formula; space group; case; method; remark; result
Os; P63/mmc; -; PBE+SOC; -; "mean density of states in a window of roughly ±0.2 eV centred on EF 0.602 states/eV per atom; mean Fermi velocity ⟨vF⟩ 7.691 10⁵ m/s"
Heusler ScNi2Ga; -; -; r2SCAN; -; "mean density of states in a window of roughly ±0.2 eV centred on EF 0.575 states/eV per atom; mean Fermi velocity ⟨vF⟩ 4.910 10⁵ m/s"
beta-MoB; -; -; r2SCAN; -; "mean density of states in a window of roughly ±0.2 eV centred on EF 0.423 states/eV per atom; mean Fermi velocity ⟨vF⟩ 6.083 10⁵ m/s; direction-averaged Drude plasma frequency 6.889 eV; direction-averaged ρλ 7.237 10⁻¹⁶ Ω m²"
SnGe; Pmma; -; r2SCAN; doubtful; mean density of states in a window of roughly ±0.2 eV centred on EF 0.060 states/eV per atom
Ti2AlC MAX phase; #194; -0.75% biaxial strain in the (0001) plane; PBE; -; "mean density of states in a window of roughly ±0.2 eV centred on EF 0.361 states/eV per atom; E(ε) − E(0) 1.809 meV/atom; average in-plane stress (σxx + σyy)/2 (tensile > 0) -2.586 GPa"
hcp Y; -; -1.5% biaxial strain in the (11-20) plane; r2SCAN; -; "mean density of states in a window of roughly ±0.2 eV centred on EF 1.802 states/eV per atom; mean Fermi velocity ⟨vF⟩ 2.908 10⁵ m/s; E(ε) − E(0) 3.949 meV/atom; average in-plane stress (σxx + σyy)/2 (tensile > 0) -1.265 GPa"
WAs; #109; on the lattice of NbAs; LDA; -; "mean density of states in a window of roughly ±0.2 eV centred on EF 0.684 states/eV per atom; mean Fermi velocity ⟨vF⟩ 3.884 10⁵ m/s"
WMo3; #10; -; LDA; -; "mean density of states in a window of roughly ±0.2 eV centred on EF 0.584 states/eV per atom; mean Fermi velocity ⟨vF⟩ 7.341 10⁵ m/s"